Simulation summary

orthorhombic Ag2GeO3 (space group Pmmn) was studied in DFT (PBEsol), where its softest optical mode frequency at q = 0 (negative if unstable) equals 37.31 cm⁻¹.
trigonal Na2SeO (space group P31m) was studied in SevenNet-0 (machine-learned potential), where its softest optical mode frequency at q = 0 (negative if unstable) equals 37.57 cm⁻¹.
Within PET-OMat-S (machine-learned potential), hexagonal MoMg2B6 (space group P6/mmm) is found to have a softest optical mode frequency at q = 0 (negative if unstable) of 117.3 cm⁻¹.
tetragonal ZrPbO3 (space group P4mm) (under biaxial strain of -1% in the (001) plane) was studied in DFT (PBEsol), where its softest optical mode frequency at q = 0 (negative if unstable) equals -46.14 cm⁻¹.
monoclinic Sn7S2Se5 (space group C2/m) was studied in PET-MAD-S 1.6 (machine-learned potential), where its softest optical mode frequency at q = 0 (negative if unstable) equals -60.09 cm⁻¹.
wurtzite BP was studied in SCAN, where its softest optical mode frequency at q = 0 (negative if unstable) equals 237.0 cm⁻¹.
HgZn2SeTe2 (space group P3m1) (+1.5% biaxial strain in the (10-10) plane) was studied in PET-OMAD-S (machine-learned potential), where its softest optical mode frequency at q = 0 (negative if unstable) equals 26.77 cm⁻¹.
In2GaAs3 (space group I-4m2) (on the lattice of In2GaSb3) was studied in DFT-LDA, where its softest optical mode frequency at q = 0 (negative if unstable) equals 54.97 cm⁻¹.
GaBNAs (space group P-6m2) (+2% uniaxial strain along [11-20], other dimensions held) was studied in PET-OMAD-S+D3(BJ) (machine-learned potential), where its softest optical mode frequency at q = 0 (negative if unstable) equals 37.52 cm⁻¹.
Within DFT (PBE), α-Zn3P2 (space group P42/nmc) is found to have a softest optical mode frequency at q = 0 (negative if unstable) of 14.88 cm⁻¹.
Within r2SCAN meta-GGA, cubic YHF (space group F-43m) (at p = 12 GPa) is found to have a softest optical mode frequency at q = 0 (negative if unstable) of 365.0 cm⁻¹.
Within GFN1-xTB (tight binding), cubic InB3P4 (space group P-43m) is found to have a softest optical mode frequency at q = 0 (negative if unstable) of 14.85 cm⁻¹.